DFT results

With rev-vdW-DF2//r²SCAN+rVV10, we obtain for the reaction HfCl4 → HfCl3* + Cl* at a full inhibitor layer of 1,2-ethanedithiol (bound by ethanedithiol + OH* → C2H5S2* + H2O; 3.3 per nm²), less one molecule per cell, on amorphous HfO2 surface with an OH density of 6.7 nm⁻² (1.19 nm² supercell) (remark: not checked against measurements; one patch of a glass that a learned potential made; the inhibitors move aside, over an unknown barrier) a ΔE, separated reactants → adsorbed products of -0.99 eV.